Simulation summary

| formula | symmetry | functional | E_f [eV per atom] |
|---|---|---|---|
| magnesium manganese antimonide (MgMn2Sb2) | P-3m1 | DFT-r2SCAN | -0.3 |
| LiPd2In intermetallic | Fm-3m | DFT-r2SCAN | -0.6 |
| BaCd intermetallic | Pm-3m | r2SCAN+rVV10 | -0.3 |
| BaBi2Sb | P42/mmc | DFT-r2SCAN | -0.3 |